First-principles data

hydroxylated α-Al2O3(1-102), with 4.1 terminal OH and 4.1 bridging OH per nm², C atom (bonded to 3 H and C) of intact adsorbed EtSH, coverage 0.82 per nm² / HSE06 ΔSCF on r2SCAN+rVV10 geometries (remark: not checked against measurements; at best metastable, as a reacted form is lower) / C 1s ΔBE vs. C bonded to 3 H and C in EtSH gas: -0.73 eV
(101) face of alpha-cristobalite SiO2 carrying 4.9 hydroxyls per square nanometre as single silanols, C atom (in C4H13N2Si; bonded to 3 H and N; one of 4 alike) of the adsorbed product of the step O-H* + SiH(NMe2)3 → O-SiH(NMe2)2* + HNMe2, areal coverage of 0.61 per square nanometer / HSE06 ΔSCF on r2SCAN+rVV10 geometries (remark: not checked against measurements; the product may have lower forms) / C 1s binding energy shift with respect to C bound to 3 H and one N in gaseous tris(dimethylamino)silane: 0.09 eV
pristine p(2×2)-reconstructed Ge(100) with buckled dimers, C atom (in C8H13Pt; bonded to 3 C and Pt) of reacted Pt(MeCp)Me3 (split into C8H13Pt (on Ge) and CH3 (on Ge)), areal coverage of 0.78 per square nanometer / PBEsol ΔSCF on r2SCAN+rVV10 geometries (remark: not checked against measurements; other products may be lower) / core-level C 1s binding-energy shift (relative to C bonded to 3 C and Pt in gaseous Pt(MeCp)Me3): -0.80 eV
hydroxylated monoclinic HfO2(-111) surface (2.3 terminal OH/nm², 2.3 bridging OH/nm²), C atom (bonded to 3 H and B, and to Hf of the surface) of intact adsorbed BMe3, areal coverage of 0.76 per square nanometer / HSE06 ΔSCF on r2SCAN+rVV10 geometries (remark: not checked against measurements) / core-level C 1s binding-energy shift (relative to C bonded to 3 H and B in gaseous BMe3): -1.74 eV
ruthenium (0001) bearing a complete H adlayer in the fcc positions, C atom (bonded to 3 H and N; one of 8 alike) of intact adsorbed Hf(NMe2)4, areal coverage of 0.99 per square nanometer / r2SCAN ΔSCF on r2SCAN+rVV10 geometries (remark: not checked against measurements; partly dissociated, with a bond stretched by over 18%; a bond of the surface opens) / core-level C 1s binding-energy shift (relative to C bonded to 3 H and N in gaseous Hf(NMe2)4, a mean over 8 such atoms, after adding the adsorbate-free surface's work function): -0.63 eV / initial-state part of the C 1s shift (relative to C bonded to 3 H and N in gaseous Hf(NMe2)4, a mean over 8 such atoms, after adding the adsorbate-free surface's work function): 1.02 eV / final-state (screening) part of the C 1s shift (relative to C bonded to 3 H and N in gaseous Hf(NMe2)4, a mean over 8 such atoms, after adding the adsorbate-free surface's work function): -1.65 eV
hydroxyl-covered hexagonal La2O3(0001) bearing 10.0 OH groups per square nanometer, C atom (in CH4AlO; bonded to 3 H and Al) of the adsorbed product of the step O-AlMe2* + H2O → O-AlMe(OH)* + CH4 (earlier: AlMe3 monomer binds at O-H and loses Me as CH4), areal coverage of 0.83 per square nanometer / PBEsol ΔSCF on r2SCAN+rVV10 geometries (remark: not checked against measurements; one of several forms of this termination; the surface is metastable, as it has a lower form; the product may have lower forms; a little less sure, as it converged slowly) / C 1s core-level shift with respect to C bound to 3 H and Al in gaseous TMA: -1.70 eV
clean RuAl(110), C atom (bonded to 3 H and C; one of 2 alike) of intact adsorbed iPrOH, areal coverage of 1.00 per square nanometer / r2SCAN ΔSCF on r2SCAN+rVV10 geometries (remark: not checked against measurements) / core-level C 1s binding-energy shift (relative to C bonded to 3 H and C in gaseous iPrOH, a mean over 2 such atoms, after adding the adsorbate-free surface's work function): -1.11 eV / initial-state part of the C 1s shift (relative to C bonded to 3 H and C in gaseous iPrOH, a mean over 2 such atoms, after adding the adsorbate-free surface's work function): 1.33 eV / final-state (screening) part of the C 1s shift (relative to C bonded to 3 H and C in gaseous iPrOH, a mean over 2 such atoms, after adding the adsorbate-free surface's work function): -2.44 eV
OH-terminated anatase TiO2(001) (4.7 terminal OH nm⁻²), C atom (in C2H7O3Ti; bonded to 3 H and O; one of 2 alike) of the adsorbed product of the step O-Ti(OMe)3* + H2O → O-Ti(OH)(OMe)2* + MeOH (earlier: Ti(OMe)4 monomer binds at O-H and loses OMe as MeOH), areal coverage of 0.78 per square nanometer / HSE06 ΔSCF on r2SCAN+rVV10 geometries (remark: not checked against measurements; the real surface's full reconstruction is left out; the product may have lower forms) / core-level C 1s binding-energy shift (relative to C bonded to 3 H and O in gaseous Ti(OMe)4): -0.34 eV
bare Co(0001), C atom (in C6H14N; bonded to H, N and 2 C; one of 2 alike) of the adsorbed product of the step SiH3(NiPr2) → SiH3* + NiPr2*, coverage 1.19 per nm² / r2SCAN ΔSCF on r2SCAN+rVV10 geometries (remark: not checked against measurements; the product may have lower forms) / core-level C 1s binding-energy shift (relative to C bonded to H, N and 2 C in gaseous SiH3(NiPr2), after adding the adsorbate-free surface's work function): -1.15 eV / initial-state part of the C 1s shift (relative to C bonded to H, N and 2 C in gaseous SiH3(NiPr2), after adding the adsorbate-free surface's work function): 1.38 eV / final-state (screening) part of the C 1s shift (relative to C bonded to H, N and 2 C in gaseous SiH3(NiPr2), after adding the adsorbate-free surface's work function): -2.53 eV
bare Ir(111), C atom (in C2H5Ga; bonded to 2 H, C and Ga) of reacted GaEt3 (split into C2H5Ga (on Ir) and 2 × C2H5 (on Ir)), coverage 0.98 per nm² / PBEsol ΔSCF on r2SCAN+rVV10 geometries (remark: not checked against measurements; other products may be lower) / core-level C 1s binding-energy shift (relative to C bonded to 2 H, C and Ga in gaseous GaEt3, after adding the adsorbate-free surface's work function): -0.18 eV
pristine p(2×2)-reconstructed Si(100) with buckled dimers, C atom (bonded to 2 C and O) of intact adsorbed phenol, areal coverage of 0.85 per square nanometer / PBEsol ΔSCF on r2SCAN+rVV10 geometries (remark: not checked against measurements; less sure, as electrons probably drifted into a level that the hole pulls down) / core-level C 1s binding-energy shift (relative to C bonded to O and 2 C in gaseous phenol): -1.32 eV
bare Pt(111), C atom (in C5H16NSi2; bonded to 3 H and Si; one of 5 alike) of reacted SiMe3(NHSiMe3) (split into C5H16NSi2 (on Pt) and CH3 (on Pt)), coverage 0.94 per nm² / RPBE ΔSCF on r2SCAN+rVV10 geometries (remark: not checked against measurements; other products may be lower) / core-level C 1s binding-energy shift (relative to C bonded to 3 H and Si in gaseous SiMe3(NHSiMe3), after adding the adsorbate-free surface's work function): -0.38 eV
bare TiN(100), C atom (in C11H10Co2O5; bonded to O and Co; one of 4 alike) of the adsorbed product of the step CCTBA → CO* + C11H10Co2O5* (CCTBA dissociates at its Co-C bond), coverage 0.86 per nm² / RPBE ΔSCF on r2SCAN+rVV10 geometries (remark: not checked against measurements; the product may have lower forms) / core-level C 1s binding-energy shift (relative to C bonded to O and Co in gaseous CCTBA, a mean over 6 such atoms, after adding the adsorbate-free surface's work function): -4.40 eV
4H-SiC/SiO2 heterostructure formed on the polar faces (model no. 4), C atom (bonded to 1 O at 1.40 Å and 3 C at 1.63 to 1.67 Å; bonded to the added O; 0.9 Å into the 4H-SiC from the interface at the Si face (0001) of 4H-SiC) at a regular C-C bond with added O (charge 0; 0.5 Å into the 4H-SiC from the interface at the Si face (0001) of 4H-SiC) in a stack / r2SCAN ΔSCF on HSE06 geometries (remark: atoms' shifts narrowly missed their lab check; one small model of the interface; a bond of the stack has broken; the named bond stays whole, and another breaks) / C 1s core-level shift relative to the same atom in the defect-free structure: 1.46 eV
monoclinic ZrO2(001) hydroxylated to 7.5 bridged OH groups/nm², C atom (in C9H24N3Zr; bonded to 3 H and N; one of 3 alike) of the adsorbed product of the step O-H* + Zr(NEtMe)4 → O-Zr(NEtMe)3* + HNEtMe, areal coverage of 0.93 per square nanometer / HSE06 ΔSCF on r2SCAN+rVV10 geometries (remark: not checked against measurements; the product may have lower forms) / ΔE_B(C 1s) referenced to the mean of 4 C atoms bonded to 3 H and N in gas-phase TEMAZ: -0.61 eV
non-crystalline Si3N4 functionalized with NH2 at 4.3 groups/nm² and NH at 4.3 groups/nm², C atom (in a molecule with no bond to the surface; bonded to H, 2 C and Ru; one of 8 alike) of intact adsorbed Ru(EtCp)2, areal coverage of 0.86 per square nanometer / r2SCAN ΔSCF on r2SCAN+rVV10 geometries (remark: not checked against measurements; one small patch, and a learned potential made the glass; the surface is metastable, as it has a lower form) / core-level C 1s binding-energy shift (relative to C bonded to H, 2 C and Ru in gaseous Ru(EtCp)2, a mean over 8 such atoms): -0.90 eV / initial-state part of the C 1s shift (relative to C bonded to H, 2 C and Ru in gaseous Ru(EtCp)2, a mean over 8 such atoms): -0.13 eV / final-state (screening) part of the C 1s shift (relative to C bonded to H, 2 C and Ru in gaseous Ru(EtCp)2, a mean over 8 such atoms): -0.77 eV